First-principles data

An O atom (bonded to 1 In, 1 Ga and 1 Zn; 2.94 Å from the defect) at interstitial H (charge -1; as H on metal; nearest metals Zn at 1.7 Å, In at 1.8 Å, Ga at 2.8 Å, Ga at 2.9 Å and Ga at 3.4 Å) in amorphous In-Ga-Zn oxide (In:Ga:Zn = 1:4:1) was studied in HSE06 on r²SCAN geometries (remark: such values missed their lab check; a learned potential made the glass; usually not the lowest form at this charge), where its oxygen-17 quadrupolar coupling C_Q equals 6.06 MHz. Within DFT (r2SCAN), an O atom (bonded to 4 Ga; 3.01 Å from the defect) at an O vacancy (charge 0; the missing O was bonded to 3 Ga; nearest metals Ga at 1.6 Å, Ga at 1.7 Å, Ga at 2.1 Å, Zn at 2.8 Å and Ga at 3.0 Å) in amorphous Ga-Zn oxide (Ga:Zn = 5:1) (remark: such values missed their lab check; a learned potential made the glass) is found to have an oxygen-17 quadrupolar coupling C_Q of -1.91 MHz and an electric field gradient asymmetry parameter of 0.59. Within HSE06 on r²SCAN geometries, an O atom (bonded to 1 In and 2 Ga; 3.40 Å from the defect) at an O vacancy holding two H (charge 0; as two H on metals; the missing O was bonded to 3 In and 1 Ga; nearest metals In at 1.9 Å, In at 2.1 Å, Ga at 2.4 Å, In at 2.5 Å and In at 3.9 Å) in amorphous indium gallium oxide with an atomic In:Ga ratio of 1:1 (remark: such values missed their lab check; a learned potential made the glass) is found to have an oxygen-17 quadrupolar coupling C_Q of 5.75 MHz. An O atom (bonded to 4 In; to 3 In and 1 Ga without the defect; 3.94 Å from the defect) at interstitial H (charge -1; as a hydroxyl; nearest metals In at 2.5 Å, Ga at 2.7 Å, In at 2.8 Å, In at 2.8 Å and Ga at 2.9 Å) in amorphous indium gallium oxide with an atomic In:Ga ratio of 2:1 was studied in LAK on r²SCAN geometries (remark: such values missed their lab check; a learned potential made the glass; it may ionize in a larger cell; metals trap two of the electrons, and in HSE06 such forms are almost never as stable as charge +1; includes a lasting rearrangement of the glass), where its oxygen-17 quadrupolar coupling C_Q equals 1.60 MHz. An O atom (bonded to 4 Ga; 2.59 Å from the defect) at an O vacancy (charge +2; the missing O was bonded to 3 Ga; nearest metals Ga at 1.9 Å, Ga at 1.9 Å, Ga at 2.0 Å, Ga at 3.1 Å and Ga at 3.2 Å) in am-Ga<sub>2</sub>O<sub>3</sub> was studied in DFT (r2SCAN) (remark: such values missed their lab check; a learned potential made the glass), where its oxygen-17 quadrupolar coupling C_Q equals -3.85 MHz and its electric field gradient asymmetry parameter equals 0.46. An O atom (bonded to 1 Ga and 3 Zn; 3.40 Å from the defect) at an O vacancy (charge +2; the missing O was bonded to 1 Ga and 3 Zn; nearest metals Zn at 2.1 Å, Ga at 2.3 Å, Zn at 2.5 Å, Zn at 2.7 Å and Zn at 2.9 Å) in amorphous gallium zinc oxide with an atomic Ga:Zn ratio of 1:2 was studied in DFT (r2SCAN) (remark: such values missed their lab check; a learned potential made the glass; includes a lasting rearrangement of the glass), where its oxygen-17 quadrupolar coupling C_Q equals -2.29 MHz and its electric field gradient asymmetry parameter equals 0.76. An O atom (bonded to 2 In and 2 Ga at 1.94 to 2.35 Å) in amorphous multicomponent oxide with In, Ga and Zn cations in a mole ratio of 1:2:1 (defect-free, quenched sample 6) was studied in r²SCAN with semicore states (remark: such values missed their lab check; a learned potential made the glass), where its oxygen-17 quadrupolar coupling C_Q equals 2.53 MHz. An O atom (bonded to 2 In and 1 Ga; 2.58 Å from the defect) at interstitial H (charge +1; as a hydroxyl; nearest metals In at 2.6 Å, In at 2.7 Å, In at 2.7 Å, Ga at 2.8 Å and In at 3.0 Å) in amorphous multicomponent oxide with In, Ga and Zn cations in a mole ratio of 3:2:1 was studied in HSE06 on r²SCAN geometries (remark: such values missed their lab check; a learned potential made the glass), where its oxygen-17 quadrupolar coupling C_Q equals 3.67 MHz. Within r²SCAN with semicore states, an O atom (bonded to 3 Ga at 1.86 to 1.87 Å) in amorphous In-Ga oxide (In:Ga = 1:5) (defect-free, quenched sample 3) (remark: such values missed their lab check; a learned potential made the glass) is found to have an oxygen-17 quadrupolar coupling C_Q of 6.00 MHz. Within LAK on r²SCAN geometries, an O atom (bonded to 1 Ga and 2 Zn at 1.83 to 1.96 Å) in amorphous In-Ga-Zn oxide (In:Ga:Zn = 1:3:6) (defect-free, quenched sample 6) (remark: such values missed their lab check; a learned potential made the glass) is found to have an oxygen-17 quadrupolar coupling C_Q of 3.13 MHz. Within LAK on r²SCAN geometries, an O atom (bonded to 3 In and 1 Zn; 3.92 Å from the defect) at interstitial H (charge +1; as a hydroxyl; nearest metals In at 2.4 Å, Zn at 2.4 Å, In at 2.7 Å, Zn at 2.7 Å and In at 2.7 Å) in amorphous In-Zn oxide (In:Zn = 1:1) (remark: such values missed their lab check; a learned potential made the glass) is found to have an oxygen-17 quadrupolar coupling C_Q of 2.00 MHz. Within DFT (r2SCAN), an O atom (bonded to 3 Ga; 3.00 Å from the defect) at an O vacancy (charge 0; the missing O was bonded to 2 Ga and 1 Zn; nearest metals Ga at 1.4 Å, Ga at 1.7 Å, Zn at 2.3 Å, Ga at 3.1 Å and Ga at 3.1 Å) in amorphous gallium zinc oxide with an atomic Ga:Zn ratio of 2:1 (remark: such values missed their lab check; a learned potential made the glass) is found to have an oxygen-17 quadrupolar coupling C_Q of 5.69 MHz and an electric field gradient asymmetry parameter of 0.17. Within LAK on r²SCAN geometries, an O atom (bonded to 4 Zn at 1.83 to 2.13 Å) in amorphous indium zinc oxide with an atomic In:Zn ratio of 1:2 (defect-free, quenched sample 6) (remark: such values missed their lab check; a learned potential made the glass) is found to have an oxygen-17 quadrupolar coupling C_Q of 2.17 MHz. Within LAK on r²SCAN geometries, an O atom (bonded to 4 In at 2.17 to 2.32 Å) in am-In<sub>2</sub>O<sub>3</sub> (defect-free, quenched sample 5) (remark: such values missed their lab check; a learned potential made the glass) is found to have an oxygen-17 quadrupolar coupling C_Q of 1.78 MHz. Within LAK on r²SCAN geometries, an O atom (bonded to 2 In and 1 Zn; 1.54 Å from the defect) at interstitial H (charge -1; as a hydroxyl; nearest metals Ga at 2.3 Å, Zn at 2.4 Å, Zn at 2.5 Å, Zn at 2.6 Å and In at 2.6 Å) in amorphous phase of InGaZnO<sub>4</sub> (3 K/ps quench) (remark: such values missed their lab check; a learned potential made the glass; it may ionize in a larger cell; metals trap two of the electrons, and in HSE06 such forms are almost never as stable as charge +1) is found to have an oxygen-17 quadrupolar coupling C_Q of 3.28 MHz. Within DFT (r2SCAN), an O atom (bonded to 3 In; 2.97 Å from the defect) at an O vacancy holding one H (charge +1; as H on metal; the missing O was bonded to 3 In and 1 Zn; nearest metals In at 1.8 Å, Zn at 2.0 Å, In at 2.2 Å, Ga at 3.5 Å and Zn at 3.7 Å) in amorphous In-Ga-Zn oxide (In:Ga:Zn = 2:1:2) (remark: such values missed their lab check; a learned potential made the glass; includes a lasting rearrangement of the glass) is found to have an oxygen-17 quadrupolar coupling C_Q of 4.01 MHz and an electric field gradient asymmetry parameter of 0.82. Within LAK on r²SCAN geometries, an O atom (bonded to 2 In and 1 Ga; 3.52 Å from the defect) at interstitial H (charge -1; as a hydroxyl; nearest metals Zn at 2.3 Å, In at 2.4 Å, In at 2.5 Å, In at 3.0 Å and In at 3.2 Å) in amorphous multicomponent oxide with In, Ga and Zn cations in a mole ratio of 3:1:1 (remark: such values missed their lab check; a learned potential made the glass; it may ionize in a larger cell; metals trap two of the electrons, and in HSE06 such forms are almost never as stable as charge +1) is found to have an oxygen-17 quadrupolar coupling C_Q of 4.34 MHz. An O atom (bonded to 2 In and 1 Ga; 2.40 Å from the defect) at an O vacancy holding two H (charge 0; as two H on metals; the missing O was bonded to 2 In and 2 Ga; nearest metals Ga at 2.2 Å, In at 2.3 Å, In at 2.4 Å, Ga at 2.5 Å and In at 3.4 Å) in amorphous In-Ga-Zn oxide (In:Ga:Zn = 2:3:1) was studied in LAK on r²SCAN geometries (remark: such values missed their lab check; a learned potential made the glass), where its oxygen-17 quadrupolar coupling C_Q equals 5.35 MHz. An O atom (bonded to 1 In and 2 Ga; 3.80 Å from the defect) at an O vacancy (charge 0; the missing O was bonded to 1 In and 2 Ga; nearest metals Ga at 1.5 Å, In at 1.5 Å, Ga at 2.5 Å, Ga at 3.3 Å and In at 3.4 Å) in amorphous In-Ga oxide (In:Ga = 1:2) was studied in DFT (r2SCAN) (remark: such values missed their lab check; a learned potential made the glass), where its oxygen-17 quadrupolar coupling C_Q equals 6.39 MHz and its electric field gradient asymmetry parameter equals 0.34. Within LAK on r²SCAN geometries, an O atom (bonded to 1 In and 3 Zn; 3.06 Å from the defect) at interstitial H (charge -1; as H on metal; nearest metals Zn at 1.7 Å, Zn at 1.8 Å, Zn at 2.8 Å, Zn at 3.0 Å and In at 3.0 Å) in amorphous In-Ga-Zn oxide (In:Ga:Zn = 1:1:2) (remark: such values missed their lab check; a learned potential made the glass; usually not the lowest form at this charge) is found to have an oxygen-17 quadrupolar coupling C_Q of 2.14 MHz. An O atom (bonded to 3 In and 1 Zn; 3.34 Å from the defect) at an O vacancy (charge +2; the missing O was bonded to 2 In and 2 Zn; nearest metals Zn at 2.3 Å, In at 2.4 Å, In at 2.4 Å, Zn at 2.7 Å and In at 3.8 Å) in amorphous indium zinc oxide with an atomic In:Zn ratio of 5:1 was studied in DFT (r2SCAN) (remark: such values missed their lab check; a learned potential made the glass), where its oxygen-17 quadrupolar coupling C_Q equals -1.82 MHz and its electric field gradient asymmetry parameter equals 0.36. An O atom (bonded to 1 In and 3 Zn; 3.01 Å from the defect) at interstitial H (charge +1; as a hydroxyl; nearest metals Zn at 2.2 Å, Zn at 2.4 Å, Zn at 2.6 Å, Zn at 2.7 Å and In at 2.8 Å) in amorphous indium zinc oxide with an atomic In:Zn ratio of 1:5 was studied in HSE06 on r²SCAN geometries (remark: such values missed their lab check; a learned potential made the glass), where its oxygen-17 quadrupolar coupling C_Q equals -1.58 MHz. Within DFT (r2SCAN), an O atom (bonded to 4 In; 2.86 Å from the defect) at an O vacancy holding one H (charge -1; as H on metal; the missing O was bonded to 4 In; nearest metals In at 2.0 Å, In at 2.4 Å, Zn at 2.6 Å, In at 2.8 Å and In at 2.8 Å) in amorphous multicomponent oxide with In, Ga and Zn cations in a mole ratio of 10:1:1 (remark: such values missed their lab check; a learned potential made the glass; it may ionize in a larger cell; metals trap two of the electrons, and in HSE06 such forms are almost never as stable as charge +1; includes a lasting rearrangement of the glass) is found to have an oxygen-17 quadrupolar coupling C_Q of -3.82 MHz and an electric field gradient asymmetry parameter of 0.67. Within HSE06 on r²SCAN geometries, an O atom (bonded to 2 In and 1 Zn; 2.44 Å from the defect) at an O vacancy holding one H (charge -1; as H on metal; the missing O was bonded to 3 In and 1 Ga; nearest metals In at 2.2 Å, In at 2.6 Å, Ga at 2.7 Å, In at 2.8 Å and In at 3.3 Å) in amorphous multicomponent oxide with In, Ga and Zn cations in a mole ratio of 5:1:6 (remark: such values missed their lab check; a learned potential made the glass; it may ionize in a larger cell; metals trap two of the electrons, and in HSE06 such forms are almost never as stable as charge +1) is found to have an oxygen-17 quadrupolar coupling C_Q of 2.69 MHz. An O atom (bonded to 1 Ga and 2 Zn; 3.81 Å from the defect) at an O vacancy with one H 3.9 Å away (charge -1; as H on metal; the missing O was bonded to 3 Ga; the metals nearest to the vacant site are Ga at 1.3 Å, Ga at 1.5 Å, Zn at 1.8 Å, Zn at 3.2 Å and Zn at 3.3 Å) in amorphous Ga-Zn oxide (Ga:Zn = 1:1) was studied in HSE06 on r²SCAN geometries (remark: such values missed their lab check; a learned potential made the glass; metals trap two of the electrons), where its oxygen-17 quadrupolar coupling C_Q equals 4.53 MHz. An O atom (neighbours Zn at 1.96 Å (which has 4 O), Ga at 1.99 Å (5 O), Zn at 2.03 Å (4 O), Zn at 2.06 Å (4 O); 3.7 Å from the defect) at interstitial H (charge -1; as H on metal; nearest metals Zn at 1.7 Å, Zn at 1.7 Å, Zn at 2.6 Å, Zn at 2.7 Å and Zn at 3.0 Å) in amorphous multicomponent oxide with In, Ga and Zn cations in a mole ratio of 2:1:3 was studied in DFT (r2SCAN) (remark: such values missed their lab check; a learned potential made the glass; usually not the lowest form at this charge; includes a lasting rearrangement of the glass), where its oxygen-17 quadrupolar coupling C_Q equals 2.46 MHz and its electric field gradient asymmetry parameter equals 0.22. An O atom (bonded to 1 In and 2 Ga at 1.82 to 2.14 Å) in amorphous indium gallium oxide with an atomic In:Ga ratio of 3:1 (defect-free, quenched sample 5) was studied in LAK on r²SCAN geometries (remark: such values missed their lab check; a learned potential made the glass), where its oxygen-17 quadrupolar coupling C_Q equals 5.29 MHz. An O atom (bonded to 1 Ga and 3 Zn; 3.04 Å from the defect) at interstitial H (charge +1; as a hydroxyl; nearest metals Zn at 2.3 Å, Ga at 2.6 Å, Ga at 2.7 Å, In at 2.9 Å and Zn at 2.9 Å) in amorphous multicomponent oxide with In, Ga and Zn cations in a mole ratio of 1:1:4 was studied in LAK on r²SCAN geometries (remark: such values missed their lab check; a learned potential made the glass), where its oxygen-17 quadrupolar coupling C_Q equals 3.83 MHz. Within LAK on r²SCAN geometries, an O atom (bonded to 1 Ga and 2 Zn; 3.94 Å from the defect) at an O vacancy holding one H (charge -1; as H on metal; the missing O was bonded to 4 Zn; nearest metals Zn at 1.6 Å, Zn at 1.8 Å, Zn at 1.8 Å, Zn at 2.5 Å and Zn at 3.4 Å) in amorphous gallium zinc oxide with an atomic Ga:Zn ratio of 1:5 (remark: such values missed their lab check; a learned potential made the glass; metals trap two of the electrons, and in HSE06 such forms are almost never as stable as charge +1) is found to have an oxygen-17 quadrupolar coupling C_Q of -4.54 MHz. Within LAK on r²SCAN geometries, an O atom (bonded to 1 In and 3 Zn at 1.96 to 2.37 Å) in amorphous In-Zn oxide (In:Zn = 1:3) (defect-free, quenched sample 6) (remark: such values missed their lab check; a learned potential made the glass) is found to have an oxygen-17 quadrupolar coupling C_Q of -1.85 MHz. Within LAK on r²SCAN geometries, an O atom (bonded to 4 In; 3.96 Å from the defect) at interstitial H (charge -1; as a hydroxyl; nearest metals In at 2.6 Å, In at 2.7 Å, In at 2.7 Å, In at 2.7 Å and In at 2.7 Å) in amorphous In-Ga-Zn oxide (In:Ga:Zn = 4:1:1) (remark: such values missed their lab check; a learned potential made the glass; the structure isn't a minimum in HSE06; it may ionize in a larger cell; metals trap two of the electrons, and in HSE06 such forms are almost never as stable as charge +1; the sign means little, as η is near 1) is found to have an oxygen-17 quadrupolar coupling C_Q of 2.63 MHz. An O atom (bonded to 4 In; 3.15 Å from the defect) at interstitial H (charge -1; as H on metal; nearest metals Zn at 1.8 Å, In at 1.9 Å, Zn at 2.3 Å, Zn at 2.9 Å and In at 3.5 Å) in amorphous indium zinc oxide with an atomic In:Zn ratio of 2:1 was studied in HSE06 on r²SCAN geometries (remark: such values missed their lab check; a learned potential made the glass; usually not the lowest form at this charge), where its oxygen-17 quadrupolar coupling C_Q equals 2.23 MHz.